Compound; Space group; Case; Theory; Remark; Result
tetragonal niobium phosphide; I4₁md, No. 109; isolated 0.66 nm thick (112) slab, 6 atomic layers, unlike faces with the top one Nb-terminated, with 3.4 F atoms/nm² adsorbed in an ordered layer on the top face, 300 K, current along [11-1]; RPBE on rescaled r²SCAN geometries; "not checked against measurements; functionals differ widely on its moments"; "ballistic conductance per unit width G/W 2.33 G₀/nm; Sharvin conductance per unit area 0.274 ×10¹⁵ S/m²; Sharvin conductance per unit area relative to the bulk value 7.43; conductivity normalised by its bulk value at the same constant τ 4.23; G↑/(G↑ + G↓) in the ballistic limit (↑ = majority spin) 55 %; ballistic conductance relative to the clean film along the same crystal direction 0.691"
tetragonal diplatinum silicide; I4/mmm, No. 139; isolated 1.29 nm thick (001) slab, 9 atomic layers, both faces Si-terminated, 300 K, current along [010]; PBEsol + non-self-consistent spin-orbit coupling on rescaled r²SCAN geometries; not checked against measurements; "ballistic conductance per unit width G/W 6.62 G₀/nm; Sharvin conductance per unit area 0.399 ×10¹⁵ S/m²; Sharvin conductance per unit area relative to the bulk value 0.830; conductivity normalised by its bulk value at the same constant τ 0.486"
PtAl; P213; free-standing 3.1 nm thick (110) film, 54 atomic layers, both faces Al-terminated and cut 0.65 Å above the next Al/Pt layer, 300 K, current along [1-10]; r²SCAN; not checked against measurements; "G_ball/W (ΔEF = -0.2 eV) 12.1 G₀/nm; G_ball/W (ΔEF = -0.1 eV) 11.2 G₀/nm; G_ball/W (ΔEF = +0.1 eV) 10.6 G₀/nm; G_ball/W (ΔEF = +0.2 eV) 9.68 G₀/nm"
orthorhombic zirconium disilicide; Cmcm, No. 63; isolated 3.22 nm thick (010) slab, 21 atomic layers, both faces Si-terminated and cut 2.14 Å above the next Zr layer, 300 K, current along [001]; PBEsol on rescaled r²SCAN geometries; not checked against measurements; "G_ball/W (ΔEF = -0.2 eV) 17.5 G₀/nm; G_ball/W (ΔEF = -0.1 eV) 17.4 G₀/nm; G_ball/W (ΔEF = +0.1 eV) 16.5 G₀/nm; G_ball/W (ΔEF = +0.2 eV) 15.6 G₀/nm"
hexagonal Al₃Ir; P6₃/mmc, No. 194; isolated 1.94 nm thick (10-10) slab, 16 atomic layers, both faces Al-terminated, 300 K, current along [1-210]; PBEsol + non-self-consistent spin-orbit coupling on rescaled r²SCAN geometries; "not checked against measurements; partly reconstructed from the ideal cut"; "G_ball/W (ΔEF = -0.2 eV) 11.2 G₀/nm; G_ball/W (ΔEF = -0.1 eV) 10.2 G₀/nm; G_ball/W (ΔEF = +0.1 eV) 8.90 G₀/nm; G_ball/W (ΔEF = +0.2 eV) 7.81 G₀/nm"
tetragonal Os₂Al₃; I4/mmm, No. 139; isolated 0.44 nm thick (110) slab, 2 atomic layers, 300 K, current along [1-10]; r²SCAN; not checked against measurements; "G_ball/W (ΔEF = -0.2 eV) 3.06 G₀/nm; G_ball/W (ΔEF = -0.1 eV) 2.91 G₀/nm; G_ball/W (ΔEF = +0.1 eV) 1.31 G₀/nm; G_ball/W (ΔEF = +0.2 eV) 1.60 G₀/nm"
hexagonal tantalum disilicide; P6₂22, No. 180; isolated 0.66 nm thick (0001) slab, 3 atomic layers, 300 K, current along [11-20]; r²SCAN; not checked against measurements; "ballistic conductance per unit width G/W 6.46 G₀/nm; Sharvin conductance per unit area 0.763 ×10¹⁵ S/m²; Sharvin conductance per unit area relative to the bulk value 2.04; conductivity normalised by its bulk value at the same constant τ 1.82"
tetragonal ditantalum silicide; I4/mcm, No. 140; isolated 0.39 nm thick (101) slab, 6 atomic layers, both faces Ta-terminated and cut 0.34 Å above the next Si layer, 300 K, current along [1-1-1]; r²SCAN; not checked against measurements; "G_ball/W (ΔEF = -0.2 eV) 3.29 G₀/nm; G_ball/W (ΔEF = -0.1 eV) 2.61 G₀/nm; G_ball/W (ΔEF = +0.1 eV) 1.94 G₀/nm; G_ball/W (ΔEF = +0.2 eV) 1.79 G₀/nm"
cubic Al₂Sc; Fd-3m, No. 227; isolated 0.36 nm thick (110) slab, 3 atomic layers, both faces Al-terminated, 300 K, current along [001]; r²SCAN; "not checked against measurements; magnetic here, unlike the bulk, perhaps spuriously"; "G_ball/W (ΔEF = -0.2 eV) 2.73 G₀/nm; G_ball/W (ΔEF = -0.1 eV) 2.52 G₀/nm; G_ball/W (ΔEF = +0.1 eV) 2.27 G₀/nm; G_ball/W (ΔEF = +0.2 eV) 2.13 G₀/nm"
cubic osmium monosilicide; Pm-3m, No. 221; isolated 0.42 nm thick (110) slab, 2 atomic layers, 300 K, current along [1-10]; RPBE on rescaled r²SCAN geometries; not checked against measurements; "ballistic conductance per unit width G/W 6.89 G₀/nm; Sharvin conductance per unit area 1.27 ×10¹⁵ S/m²; Sharvin conductance per unit area relative to the bulk value 2.64; conductivity normalised by its bulk value at the same constant τ 1.19"
OsAl; Pm-3m; free-standing 4.03 nm thick (110) film, 19 atomic layers, 300 K, current along [001]; r²SCAN; not checked against measurements; "G_ball/W (ΔEF = -0.2 eV) 63.9 G₀/nm; G_ball/W (ΔEF = -0.1 eV) 61.2 G₀/nm; G_ball/W (ΔEF = +0.1 eV) 58.2 G₀/nm; G_ball/W (ΔEF = +0.2 eV) 54.9 G₀/nm"